Experimentally, InP (zincblende, F-43m) has a transverse speed of sound of 3.103 km/s (300 K, one of two shear modes) and a Debye temperature of 321 K (300 K). At the PBE level, wurtzite InP shows a transverse speed of sound in a polycrystal of 2.598 km/s and an elastic Debye temperature of 289.3 K.
At the HSE06 level, ordered W0.5Mo0.5Te2 [P-6m2, No. 187] (at 4 GPa) shows a calculated smallest direct gap of 1.391 eV.
At the PET-OMat-S (machine-learned potential) level, ordered PbS0.25Se0.5Te0.25 [R3m, No. 160] ((0001) biaxial strain, ε = -0.5%) shows an energy relative to the unstrained cell of 0.244 meV/atom and a mean in-plane stress, positive in tension of -0.269 GPa.
At the PBEsol level, SrGaSb [R3] shows a density of 5.174 g/cm³, a mean distance to the nearest neighbour of 2.819 Å, a lattice constant a of 10.17 Å, a lattice constant c of 12.00 Å and a mean distance from the Ga site to its 3 nearest neighbours of 2.602 Å.
According to r2SCAN, MoTaN [I-4m2, No. 119] has a formation energy of -0.74 eV/atom.
According to TPSS, TiVC2 [R-3m] has a density of states within about 0.2 eV of the Fermi level of 0.414 states/eV per atom and a mean Fermi velocity of 4.134 10⁵ m/s.
According to r2SCAN, BeCo [Pm-3m] has a magnetic moment of 0.21 μB/atom.
At the r2SCAN level, PtTiSi2 [P21/m, No. 11] shows a density of states within about 0.2 eV of the Fermi level of 0.284 states/eV per atom.